Within mBJ, CaMg5As4 (space group P-3m1) (+2% biaxial strain in the (0001) plane) is found to have a mh* (harmonic average over directions) of 0.296 m_e.